compound, space group, functional, remark, result
VWMoMn, P-43m, MACE-MPA-0 (machine-learned potential), -, formation energy -0.07 eV per atom
cubic Mo2CrMn, No. 225, DFT-PBEsol, without LO-TO splitting, top zone-centre optical mode 260 1/cm
tetragonal Au2PBi, No. 122, DFT-r2SCAN, -, ρ_calc 11.02 g/cm³; mean NN distance 2.496 Å; unit-cell parameter a 5.064 Å; unit-cell parameter c 14.90 Å; mean Au-site bond distance (CN = 4) 2.628 Å
orthorhombic K2Au2ZrTe4, No. 21, DFT-HSE06, -, formation energy -0.78 eV per atom